DFT results

Co substituting for Al at the coincidence interface of RuAl(110) with O-terminated α-quartz SiO2(0001), one solute atom per 1.26 nm², matched at 10:6 surface cells, rotated by 0°, SiO2 strained by 1.1% and -1% by RPBE (remark: not checked against measurements; an idealized interface, with no sites tried inside the SiO2; the partner has distorted; the host has moments that may be an artifact; the interface was relaxed in a higher electronic state) -> energy of the solute at its most stable segregation site minus that on a substitutional site in bulk RuAl -0.33 eV
a-GaZnO (Ga:Zn = 1:1), metal atom (of those within 4 Å) whose 1s level changes most at an O vacancy (charge +2) by LAK ΔSCF on r²SCAN geometries (remark: not checked against measurements; a learned potential made the glass; some sites include a lasting rearrangement of the glass) -> 1-standard-deviation spread of the Ga 2p XPS chemical shift over the 9 sites at which that atom is gallium 0.23 eV
F dopant at the O site of amorphous In-Zn-O with cation ratio In:Zn = 1:5, O site originally coordinated by four Zn atoms at 1.93, 1.99, 2.04 and 2.07 Å by HISS (remark: a learned potential made the glass; not checked against measurements; one site in one model) -> reaction energy ΔE for V_O (charge 0) + ½F2 → filled site (charge +1) with EF at the conduction band minimum (negative if favourable) -5.85 eV, reaction energy ΔE for V_O (charge +2) + ½F2 → filled site (charge +1) with EF at the conduction band minimum (negative if favourable) -5.45 eV
bare In0.5Ga0.5As(110), Ru atom (bonded to 4 O, and to As of the surface) of intact adsorbed RuO4, coverage 0.69 per nm² by r²SCAN ΔSCF on r²SCAN+rVV10 geometries (remark: not checked against measurements; the alloy is an ordered stand-in; a bond of the surface opens; less sure for a transition metal in a compound) -> Ru 3d5/2 initial-state shift vs. Ru bound to 4 O in RuO4(g) -3.72 eV
α-AlF3(01-12) at its sixfold-coordinated site, reaction Al(OiPr)2* + F* + iPrOH(g) → Al(OiPr)3* + HF(g) at a top Al atom (originally bonded to 6 F), periodic surface cell, 1.92 nm² in area by HSE06-D3(BJ)//r²SCAN+rVV10 (remark: not checked against measurements; a state may be metastable) -> ligand-uptake reaction energy 1.23 eV
ligand redistribution WOCl4(g) + In(CH3)3(g) → WO(CH3)Cl3(g) + In(CH3)2Cl(g) by ωB97X-D3(BJ) -> entropy of the singlet transition state for step 2 of 2 relative to the separated reactants at 298 K and 1 bar -191.2 J/(mol K), zero-point vibrational energy (ZPVE) of the transition state relative to the separated reactants for singlet step 2 of 2 8.3 kJ mol⁻¹
bare monoclinic HfO2(-111), reaction MoF6 → MoF5* + F* (dissociative adsorption), slab model with a 1.31 nm² lateral cell by HSE06-D3(BJ)//r²SCAN+rVV10 (remark: not checked against measurements) -> adsorption energy before reaction (negative if bound) -2.64 eV
magnesium aluminium oxide spinel in Fd-3m, No. 227, Nb dopant on a Mg site (NbMg), best-case growth conditions for incorporation, μ_Nb = -0.27 eV and μ_Mg = -2.07 eV with the elemental standard states as zero by r²SCAN with HSE06 band edges (remark: an unsure finite-size correction; not checked against measurements) -> formation energy E_f of the defect with charge +3 for a Fermi level at the top of the valence band -8.71 eV